DFT results

vacancy of B beside an adatom of H in free-standing monolayer h-BN | HSE06 (remark: the conduction band edge is a weakly bound state; such values missed their lab check) | (0/-1) defect level below the bottom of the conduction band: 3.23 eV
interstitial O in amorphous InGaZnO4 of low density (5.24 g/cm³), at a site where it rests at charge 0 as a peroxide ion, with O bonded to Ga at 1.86 Å, In at 2.18 Å, and O bonded to Zn at 2.02 Å, In at 2.18 Å | HSE06 (remark: a learned potential made the glass; not checked against measurements, and a related check on crystals missed; the RPA puts such levels lower in energy; one site in one model) | (0/-2) defect level below the bottom of the conduction band: 0.89 eV
interstitial O2 molecule in a-InZnO with In:Zn = 1:2, at a site beside a void where it rests at charge 0 as a triplet O2 molecule, with O bonded to no metal, and O bonded to Zn at 2.34 Å, Zn at 2.44 Å | HISS (remark: a learned potential made the glass; not checked against measurements, and a related check on crystals missed; one site in one model; includes a lasting rearrangement of the glass) | (0/-2) defect level below the bottom of the conduction band: 0.95 eV | (0/-1) defect level below the bottom of the conduction band: 1.29 eV
N_O in amorphous Ga-Zn oxide (Ga:Zn = 1:5), at an O site originally bonded to Ga at 1.81 Å, Zn at 1.86 Å, Zn at 1.92 Å | HISS (remark: a learned potential made the glass; not checked against measurements, and a related check on crystals missed; one site in one model; includes a lasting rearrangement of the glass) | (+1/-1) defect level below the bottom of the conduction band: 0.87 eV | (+1/-1) defect level above the top of the valence band: 2.54 eV
interstitial O2 in amorphous InGaZnO_x (In:Ga:Zn = 1:3:2), at a site beside a void where it rests at charge 0 as a triplet O2 molecule, with O bonded to no metal, and O bonded to no metal | r2SCAN (remark: a learned potential made the glass; not checked against measurements, and a related check on crystals missed; one site in one model) | (0/-2) defect level below the bottom of the conduction band: 0.25 eV | (0/-1) defect level below the bottom of the conduction band: 0.12 eV | (-1/-2) defect level below the bottom of the conduction band: 0.37 eV
N on O's site in amorphous In-Ga-Zn oxide (In:Ga:Zn = 4:1:1), at an O site originally bonded to Ga at 1.82 Å, In at 2.11 Å, In at 2.17 Å | DD-PBE0 (remark: a learned potential made the glass; not checked against measurements, and a related check on crystals missed; one site in one model) | (+1/-1) defect level below the bottom of the conduction band: 0.91 eV | (+1/-1) defect level above the top of the valence band: 2.07 eV
peroxide O-O bond arising from self-trapping of holes (net charge +2) in amorphous In-Ga-Zn-O with [In]:[Ga]:[Zn] = 10:1:1, on atoms within a few Å of an O site at the top of the valence band, originally bonded to In at 2.04 Å, In at 2.06 Å, In at 2.11 Å | HISS (remark: a learned potential made the glass; not checked against measurements, and a related check on crystals missed; one site in one model) | (+2/0) defect level below the bottom of the conduction band: 1.54 eV | (+2/0) defect level above the top of the valence band: 1.40 eV
N_O in amorphous In-Ga oxide (In:Ga = 1:1), at an O site originally bonded to Ga at 1.81 Å, In at 2.05 Å, In at 2.21 Å | r2SCAN (remark: a learned potential made the glass; not checked against measurements, and a related check on crystals missed; a single hole may be bound too weakly; one site in one model) | (+1/0) defect level below the bottom of the conduction band: 0.61 eV | (0/-1) defect level below the bottom of the conduction band: 0.61 eV | (+1/0) defect level above the top of the valence band: 0.95 eV | (0/-1) defect level above the top of the valence band: 0.96 eV
self-trapped-hole peroxide center with net charge +2 in amorphous In-Zn mixed oxide ([In]:[Zn] = 1:3), on atoms within a few Å of an O site at the top of the valence band, originally bonded to Zn at 1.90 Å, Zn at 1.92 Å, Zn at 2.01 Å, Zn at 2.06 Å | HISS (remark: a learned potential made the glass; not checked against measurements, and a related check on crystals missed; one site in one model) | (+2/0) defect level below the bottom of the conduction band: 1.95 eV | (+2/0) defect level above the top of the valence band: 1.07 eV
N_O in amorphous Ga-Zn oxide (Ga:Zn = 5:1), at an O site originally bonded to Ga at 1.87 Å, Ga at 1.93 Å, Ga at 1.95 Å | HSE06 (relaxed in HSE06) (remark: a learned potential made the glass; not checked against measurements, and a related check on crystals missed; one site in one model) | (+1/0) defect level below the bottom of the conduction band: 1.41 eV | (0/-1) defect level below the bottom of the conduction band: 1.44 eV | (+1/-1) defect level above the top of the valence band: 1.97 eV | (+1/0) defect level above the top of the valence band: 1.99 eV | (0/-1) defect level above the top of the valence band: 1.96 eV
oxygen interstitial defect in a-In-Zn-O, In/Zn = 2/1, at a site where it rests at charge 0 as a peroxide ion, with O bonded to Zn at 2.03 Å, In at 2.18 Å, Zn at 2.44 Å, and O bonded to Zn at 2.09 Å, In at 2.28 Å, In at 2.56 Å | DD-PBE0 (remark: a learned potential made the glass; not checked against measurements, and a related check on crystals missed; one site in one model) | (0/-2) defect level below the bottom of the conduction band: 0.63 eV | (0/-2) defect level above the top of the valence band: 1.99 eV
interstitial O in amorphous In-Ga-Zn oxide (In:Ga:Zn = 1:2:1), mean over sites | HSE06 (relaxed in HSE06) (remark: a learned potential made the glass; not checked against measurements, and a related check on crystals missed) | (0/-1) defect level below the bottom of the conduction band: 0.68 eV | (-1/-2) defect level below the bottom of the conduction band: 1.65 eV | (0/-2) defect level above the top of the valence band: 1.63 eV | (0/-1) defect level above the top of the valence band: 2.12 eV | (-1/-2) defect level above the top of the valence band: 1.14 eV
oxygen interstitial defect in a-In-Ga-O, In/Ga = 2/1, at a site where it rests at charge 0 as a peroxide ion, with O bonded to Ga at 1.88 Å, In at 2.39 Å, and O bonded to Ga at 1.90 Å, In at 2.23 Å | DD-PBE0 (remark: a learned potential made the glass; not checked against measurements, and a related check on crystals missed; a single hole may be bound too weakly; one site in one model; a lower form of another sort isn't counted) | (0/-1) defect level below the bottom of the conduction band: 0.48 eV | (-1/-2) defect level below the bottom of the conduction band: 1.71 eV | (0/-1) defect level above the top of the valence band: 2.43 eV | (-1/-2) defect level above the top of the valence band: 1.20 eV
oxygen interstitial (O_i) in a-In-Ga-Zn-O with In:Ga:Zn = 2:1:3, at a site where it rests at charge 0 as a peroxide ion, with O bonded to Ga at 1.91 Å, In at 2.38 Å, and O bonded to Zn at 2.01 Å, Zn at 2.02 Å, Zn at 2.15 Å | HSE06 (relaxed in HSE06) (remark: a learned potential made the glass; not checked against measurements, and a related check on crystals missed; the RPA puts such levels lower in energy; one site in one model; includes a lasting rearrangement of the glass) | (0/-2) defect level below the bottom of the conduction band: 0.80 eV
substitutional N at the O site in a-InGaZnO with In:Ga:Zn = 2:1:1, mean over sites | HISS (remark: a learned potential made the glass; not checked against measurements, and a related check on crystals missed; a single hole may be bound too weakly) | (+1/0) defect level below the bottom of the conduction band: 1.23 eV | (0/-1) defect level below the bottom of the conduction band: 1.11 eV | (+1/0) defect level above the top of the valence band: 2.03 eV | (0/-1) defect level above the top of the valence band: 2.14 eV
substitutional F at the O site in a-InGaZnO with In:Ga:Zn = 5:1:6, at an O site originally bonded to In at 1.99 Å, In at 2.19 Å, In at 2.20 Å, In at 2.24 Å | HISS (remark: a learned potential made the glass; not checked against measurements; one site in one model) | (+1/-1) defect level below the bottom of the conduction band: -0.25 eV